{"formula": "Ag2Ga2Se3S", "sg": "C2, #5", "xc": "a photovoltaic cell's simulation (drift-diffusion, with HSE06's gap and AMSET on r²SCAN's bands)", "ηPV (405 nm laser illumination) [%]": 33.3, "J–V curve fill factor at a laser wavelength of 405 nm [%]": 85, "short-circuit current per unit incident power under 405 nm laser illumination [mA/W]": 325, "PV cell open circuit voltage under laser light (λ = 405 nm) [V]": 1.20}